DFT results

Task: estimate the r2SCAN result for SnInPt5 [P4/mmm].
Answer: interband ε2 at 3 eV 11 and interband ε2 at 5 eV 6.7

Task: estimate the r2SCAN result for PdLaLiGe2 [I-4m2].
Answer: interband ε2 at 3 eV 11 and interband ε2 at 5 eV 7.8

Q: What does r2SCAN+U give for Ca2MnAlO5 [Ima2]?
A: The interband ε2 at 3 eV is 0.51 and the interband ε2 at 5 eV is 1.3.

Q: What does r2SCAN give for Ti5Sb3S [P63/mcm]?
A: The interband ε2 at 0.5 eV is 68, the interband ε2 at 0.75 eV is 53, the interband ε2 at 1 eV is 44, the interband ε2 at 1.25 eV is 28, the interband ε2 at 1.5 eV is 22 and the interband ε2 at 2 eV is 17.

Q: What does r2SCAN give for NiMgB4 [Cmmm]?
A: The interband ε2 at 0.5 eV is 22, the interband ε2 at 0.75 eV is 16, the interband ε2 at 1 eV is 12, the interband ε2 at 1.25 eV is 10, the interband ε2 at 1.5 eV is 10 and the interband ε2 at 2 eV is 12.

Task: estimate the r2SCAN result for AlRuLa3 [P-1].
Answer: interband ε2 at 0.5 eV 83, interband ε2 at 0.75 eV 54, interband ε2 at 1 eV 36, interband ε2 at 1.25 eV 32, interband ε2 at 1.5 eV 30 and interband ε2 at 2 eV 20

Task: estimate the r2SCAN result for Pd3MgLa2Sb4 [P-4m2].
Answer: interband ε2 at 3 eV 14 and interband ε2 at 5 eV 9.1

Task: estimate the r2SCAN result for cubic Laves phase Os2Pr.
Answer: interband ε2 at 0.5 eV 80, interband ε2 at 0.75 eV 51, interband ε2 at 1 eV 49, interband ε2 at 1.25 eV 46, interband ε2 at 1.5 eV 54 and interband ε2 at 2 eV 33

Task: estimate the r2SCAN result for ordered SrMg0.5Zn3.5 [P-4m2].
Answer: interband ε2 at 0.5 eV 69, interband ε2 at 0.75 eV 40, interband ε2 at 1 eV 25, interband ε2 at 1.25 eV 19, interband ε2 at 1.5 eV 20 and interband ε2 at 2 eV 10

Q: What does r2SCAN give for Ni3Pt [Pmm2]?
A: The interband ε2 at 3 eV is 12 and the interband ε2 at 5 eV is 5.3.

Q: What does r2SCAN give for NiCo2Pa [P4/mmm]?
A: The interband ε2 at 0.5 eV is 18, the interband ε2 at 0.75 eV is 19, the interband ε2 at 1 eV is 14, the interband ε2 at 1.25 eV is 16, the interband ε2 at 1.5 eV is 19 and the interband ε2 at 2 eV is 21.

Task: estimate the r2SCAN+rVV10 result for La5SiTe4 [I4/m].
Answer: interband ε2 at 0.5 eV 8.3, interband ε2 at 0.75 eV 3.0, interband ε2 at 1 eV 2.0, interband ε2 at 1.25 eV 1.5, interband ε2 at 1.5 eV 3.8 and interband ε2 at 2 eV 4.9

Q: What does r2SCAN give for YScMgAg [P4mm]?
A: The interband ε2 at 3 eV is 8.1 and the interband ε2 at 5 eV is 6.1.

Task: estimate the r2SCAN result for Mg8Ag2In [C2/m].
Answer: interband ε2 at 3 eV 4.5 and interband ε2 at 5 eV 0.96

Q: What does r2SCAN give for PtPd2Fe2 [Immm]?
A: The interband ε2 at 0.5 eV is 50, the interband ε2 at 0.75 eV is 32, the interband ε2 at 1 eV is 22, the interband ε2 at 1.25 eV is 21, the interband ε2 at 1.5 eV is 25 and the interband ε2 at 2 eV is 27.

Q: What does r2SCAN give for RhCuAl2 [P4/mmm]?
A: The interband ε2 at 0.5 eV is 52, the interband ε2 at 0.75 eV is 33, the interband ε2 at 1 eV is 25, the interband ε2 at 1.25 eV is 13, the interband ε2 at 1.5 eV is 9.5 and the interband ε2 at 2 eV is 4.5.

Q: What does r2SCAN give for GaAg2Sc [P6_3/mmc]?
A: The interband ε2 at 3 eV is 12 and the interband ε2 at 5 eV is 6.5.

Task: estimate the r2SCAN result for ZnAgCu2 [Cmcm].
Answer: interband ε2 at 3 eV 5.4 and interband ε2 at 5 eV 4.4

Q: What does r2SCAN give for Al2CuSe4 [I-42m]?
A: The interband ε2 at 0.5 eV is 7.7, the interband ε2 at 0.75 eV is 3.7, the interband ε2 at 1 eV is 0.26, the interband ε2 at 1.25 eV is 1.1, the interband ε2 at 1.5 eV is 2.5 and the interband ε2 at 2 eV is 1.2.

Task: estimate the r2SCAN+rVV10 result for EuSr2Se3 [P-3m1].
Answer: interband ε2 at 0.5 eV 3.2, interband ε2 at 0.75 eV 1.9, interband ε2 at 1 eV 1.2, interband ε2 at 1.25 eV 0.92, interband ε2 at 1.5 eV 1.0 and interband ε2 at 2 eV 0.75

Task: estimate the r2SCAN result for Sc4Ni2CuAg [R-3m].
Answer: interband ε2 at 3 eV 8.6 and interband ε2 at 5 eV 7.8

Q: What does r2SCAN+rVV10 give for V2PdSe6 [C2/m]?
A: The interband ε2 at 0.5 eV is 9.4, the interband ε2 at 0.75 eV is 14, the interband ε2 at 1 eV is 16, the interband ε2 at 1.25 eV is 13, the interband ε2 at 1.5 eV is 13 and the interband ε2 at 2 eV is 13.

Q: What does r2SCAN give for Ba2Ag5Al5 [Amm2]?
A: The interband ε2 at 0.5 eV is 70, the interband ε2 at 0.75 eV is 43, the interband ε2 at 1 eV is 27, the interband ε2 at 1.25 eV is 26, the interband ε2 at 1.5 eV is 27 and the interband ε2 at 2 eV is 23.

Q: What does r2SCAN give for NiCo3Ti4 [R-3m]?
A: The interband ε2 at 3 eV is 25 and the interband ε2 at 5 eV is 9.8.